First-principles data

formula	space group	case	functional	remark	result
wurtzite AlN	P63mc	Be on Al's site next to Li on Al's site, in its lowest form at each charge	HSE06	the spin is unsure; not checked against measurements	minimum principal component of the elastic dipole tensor for q = 0 (positive = expansive) -1.2 eV; intermediate eigenvalue of the elastic dipole tensor in charge state 0 (positive for lattice expansion) 0.5 eV; largest principal value of the elastic dipole tensor in charge state 0 (positive for lattice expansion) 1.7 eV
m-hafnium(IV) oxide	-	(Ta_{Hf} + Sn_{Hf}) complex, in its lowest form at each charge	DD-r²SCAN	not checked against measurements	lowest eigenvalue of the elastic dipole tensor in charge state -1, with the Fermi level at the VBM (positive for lattice expansion) 9.9 eV; middle principal elastic dipole moment at charge -1, Fermi level at VBM (sign convention: positive expands the crystal) 14.8 eV; largest eigenvalue of the defect force-dipole tensor at charge -1, with the Fermi level at the valence band edge (positive when the defect expands the lattice) 17.1 eV
HfZrO4	Pc	Si on Hf's site next to Ta on Hf's site, an ordered alloy, in its lowest form at each charge	DD-r²SCAN	not checked against measurements	lowest eigenvalue of the elastic dipole tensor in charge state +1, with the Fermi level at the VBM (positive for lattice expansion) -15.3 eV; middle principal elastic dipole moment at charge +1, Fermi level at VBM (sign convention: positive expands the crystal) -3.2 eV; largest eigenvalue of the defect force-dipole tensor at charge +1, with the Fermi level at the valence band edge (positive when the defect expands the lattice) 7.4 eV
4H-carborundum	-	(Ga_{Si} + Cl_{C}) complex, in its lowest form at each charge	r²SCAN	not checked against measurements	lowest eigenvalue of the elastic dipole tensor in charge state +1, with the Fermi level at the VBM (positive for lattice expansion) 14.0 eV; middle principal elastic dipole moment at charge +1, Fermi level at VBM (sign convention: positive expands the crystal) 23.3 eV; largest eigenvalue of the defect force-dipole tensor at charge +1, with the Fermi level at the valence band edge (positive when the defect expands the lattice) 25.8 eV